Computed values

[rev-vdW-DF2] AlCl* on Ru(0001), 1.02 nm² cell: eΦ at an adsorbate coverage of 1.0 per nm² = 5.63 eV, average QTAIM (Bader) charge per adsorbate at 1.0 nm⁻² = 0.92 e, eΦ at an adsorbate coverage of 7.9 per nm² = 5.26 eV, average QTAIM (Bader) charge per adsorbate at 7.9 nm⁻² = 0.98 e, eΦ at an adsorbate coverage of 8.8 per nm² = 5.33 eV, average QTAIM (Bader) charge per adsorbate at 8.8 nm⁻² = 0.98 e
[rev-vdW-DF2] CH3C* on Mo(321), 1.11 nm² cell: eΦ at an adsorbate coverage of 0.9 per nm² = 4.22 eV, average QTAIM (Bader) charge per adsorbate at 0.9 nm⁻² = -0.97 e, eΦ at an adsorbate coverage of 2.7 per nm² = 3.87 eV, average QTAIM (Bader) charge per adsorbate at 2.7 nm⁻² = -0.97 e, eΦ at an adsorbate coverage of 4.5 per nm² = 3.67 eV, average QTAIM (Bader) charge per adsorbate at 4.5 nm⁻² = -0.97 e
[RPBE//r2SCAN+rVV10] initially clean Cu(111) after adsorption of 4.6 O atoms per nm², 0.66 nm² cell (remark: r2SCAN+rVV10 missed its lab check on level shifts): electronic work function = 5.46 eV, work function shift with respect to the unmodified surface = 0.80 eV